First-principles data

crystal  space group  system  functional  remark  result
4H-silicon carbide  P63mc  Mg incorporated on the Si sublattice complexed with antisite Si on the C sublattice, kk configuration on the C and Si sublattices, M = 1 μ_B (q = +1) and 0 μ_B (q = 0), metastable structure at q = +1  r2SCAN meta-GGA  one charge is never the lowest (negative U); such values missed their lab check  emission FWHM at 0 K for electron capture in charge state +1 0.31 eV
α-Al2O3  R-3c  Mn on Al's site, net spin 3 μB at charge +1 and 4 μB at charge 0  DD-r2SCAN  such values missed their lab check  emission FWHM at 0 K for electron capture in charge state +1 0.87 eV; full width at half maximum of the emission band at 0 K for hole capture at charge 0 0.75 eV
monoclinic zirconia  P21/c  C incorporated on the O sublattice, at the O site with 4 Zr neighbors (average distance 2.21 Å), spin moment 1 μB in the -1 charge state and 0 μB in the -2 charge state  HSE06 hybrid DFT  one charge is never the lowest (negative U); the host also self-traps holes; such values missed their lab check  full width at half maximum of the emission band at 0 K for hole capture at charge -2 0.52 eV
diamond cubic silicon  Fd-3m  Ge on a lattice site complexed with S on a lattice site, overall spin moment 0 μB when the defect charge is +2, 1 μB when it is +1  r2SCAN meta-GGA  such values missed their lab check  emission FWHM at 0 K for electron capture in charge state +2 0.04 eV
boron nitride (BN)  F-43m  Zn incorporated on the B sublattice, overall spin moment 2 μB when the defect charge is +1, 1 μB when it is 0  DD-r2SCAN  such values missed their lab check  emission FWHM at 0 K for electron capture in charge state +1 0.51 eV
monoclinic gallium oxide  -  Zr incorporated on the Ga sublattice complexed with an O vacancy, Ga site with 6 O neighbours at a mean 2.00 Å and O site with 3 Ga neighbours at a mean 1.87 Å, magnetic moment 0 μ_B at q = +1 and 1 μ_B at q = 0  DD-r2SCAN  the pair isn't bound at some charges; the host also self-traps holes; such values missed their lab check  full width at half maximum of the emission band at 0 K for hole capture at charge 0 0.50 eV
cubic yttrium oxide  -  Sn incorporated on the Y sublattice, at the Y site with 6 O neighbors (average distance 2.28 Å), spin moment 1 μB in the -2 charge state and 0 μB in the -3 charge state  HSE06 hybrid DFT  one charge is never the lowest (negative U); the host also self-traps holes; such values missed their lab check  full width at half maximum of the emission band at 0 K for hole capture at charge -3 0.47 eV
m-hafnium oxide  -  Nb incorporated on the Hf sublattice complexed with Si incorporated on the Hf sublattice, total magnetic moment 1 μB for q = 0 and 2 μB for q = -1, metastable configuration at q = 0  HISS  such values missed their lab check  emission FWHM at 0 K for electron capture in charge state 0 0.57 eV
HZO (HfZrO4)  Pc  Si incorporated on the Hf sublattice complexed with an O vacancy, 2Hf+1Zr-coordinated O site (mean 2.11 Å), net spin polarization 0 μB in the +2 charge state and 1 μB in the +1 charge state  HSE06 hybrid DFT  one charge is never the lowest (negative U); the host also self-traps holes; such values missed their lab check  full width at half maximum of the emission band at 0 K for hole capture at charge +1 0.51 eV
cubic diamond (carbon)  -  Co on a lattice site, overall spin moment 1 μB when the defect charge is 0, 2 μB when it is -1  r2SCAN meta-GGA  such values missed their lab check  full width at half maximum of the emission band at 0 K for hole capture at charge -1 0.24 eV
β-Si3N4  P63/m  interstitial O next to interstitial O, net spin 0 μB at charge 0 and 1 μB at charge -1, in a metastable form at charge 0  HSE06 hybrid DFT  such values missed their lab check  emission FWHM at 0 K for electron capture in charge state 0 0.60 eV
B1 magnesium oxide  -  Nb incorporated on the Mg sublattice, overall spin moment 0 μB when the defect charge is +3, 1 μB when it is +2  HSE06 hybrid DFT  such values missed their lab check  full width at half maximum of the emission band at 0 K for hole capture at charge +2 0.73 eV